Task: estimate the r2SCAN meta-GGA result for an O atom (bonded to 2 Ga and 1 Zn at 1.83 to 2.06 Å) in low-density amorphous InGaZnO4 (4.75 g/cm³) (undefected host, quenched structure no. 5) (remark: such values missed their lab check; a learned potential made the glass).
Answer: quadrupole coupling C_Q of ¹⁷O 5.45 MHz and field-gradient asymmetry η 0.45